Task: estimate the PBEsol ΔSCF on r2SCAN geometries result for a Zr atom (bonded to 7 O at 2.08 to 2.34 Å; 2.6 Å from the defect's centre; 2.9 Å into the monoclinic ZrO2(010) from the electrode's outer plane) at interstitial H (2.0 Å into the monoclinic ZrO2(010) from the electrode's outer plane) in a stack of monoclinic ZrO2(010) between TiN(001) electrodes with 5.5 more O per nm² (remark: atoms' shifts narrowly missed their lab check; one small model of the interface; a final state screened by an electron from the metal, up to 1 eV under the poorly screened one; the oxide's binding energies are probably too high).
Answer: Zr 3d binding energy relative to gas-phase ZrF4 (solid referenced to the Fermi level, gas to the vacuum level) -9.11 eV